Compound, Space group, Method, Result
Ca2PdCu3As4, "P-4m2, tetragonal", r²SCAN, reflectivity (450 nm) 38 %; reflectivity (550 nm) 32 %; reflectivity (633 nm) 47 %; reflectivity (650 nm) 49 %
YAg2F6, "C2/m, monoclinic", r²SCAN, magnetisation μ0M 0.083 T
GaV4S8, "F-43m, cubic", r²SCAN, color coordinate L* 65; CIELAB a* -3; CIELAB yellow-blue coordinate b* -2; C* 3
Ba3La3MgTe8, "R-3m, rhombohedral", r²SCAN+rVV10, ρλ along the worst axis 59.3 ×10⁻¹⁶ Ω m²